Simulation summary

LAK ΔSCF on r²SCAN geometries run on amorphous In-Zn mixed oxide with a molar In-to-Zn ratio of 1:2, Zn atom (neighbours O at 1.95, 2.00 and 2.06 Å; H at 1.60 Å; nearest metal Zn at 2.71 Å; 1.6 Å from the defect) at an O vacancy holding one H (charge -1; as H on metal; the missing O was bonded to 1 In and 3 Zn; nearest metals In at 1.9 Å, Zn at 1.9 Å, Zn at 2.3 Å, Zn at 2.4 Å and Zn at 3.6 Å) (remark: not checked against measurements; a learned potential made the glass; it may ionize in a larger cell; metals trap two of the electrons, and in HSE06 such forms are almost never as stable as charge +1; without the cell's charged background, about 0.2 eV higher per unit of positive charge) finished: core-electron binding energy shift ΔCEBE of Zn 2p from the Zn mean in the defect-free film = 0.21 eV
detailed balance with unit sticking on rev-vdW-DF2 run on adsorbed AlI on Al/Ir-terminated IrAl(110) (remark: this method missed its lab check on binding energies) finished: log10(k_des/s⁻¹) at 200 °C = -19.0, log10(k_des/s⁻¹) at 300 °C = -12.8, log10(k_des/s⁻¹) at 400 °C = -8.5
LAK on r²SCAN geometries run on amorphous 5:1:6 indium-gallium-zinc oxide, O atom (bonded to 2 In and 1 Zn; 3.26 Å from the defect) at an O vacancy (charge 0; the missing O was bonded to 1 In and 3 Zn; nearest metals In at 1.5 Å, Zn at 1.8 Å, Zn at 1.9 Å, Zn at 2.6 Å and Zn at 3.0 Å) (remark: such values missed their lab check; a learned potential made the glass) finished: C_Q (e²qQ/h) of ¹⁷O = 3.01 MHz
transition-state theory on optB88-vdW//r²SCAN+rVV10 run on Ru(0001) (clean surface), reaction RuO4 → RuO3* + O* at a full inhibitor layer of pivalic acid (bound by tBuCOOH → C5H9O2* + ½ H2; 3.8 per nm²), less one molecule per cell,, in-plane cell area 1.57 nm², pressure of the gas 10 Pa (remark: not checked against measurements; an unconfirmed saddle; other bonds change too; with estimated vibrations) finished: log10(r_net / s⁻¹) per site at 150 °C, competing reactions neglected = 4.3, log10(r_net / s⁻¹) per site at 250 °C, competing reactions neglected = 4.3, log10(r_net / s⁻¹) per site at 350 °C, competing reactions neglected = 4.2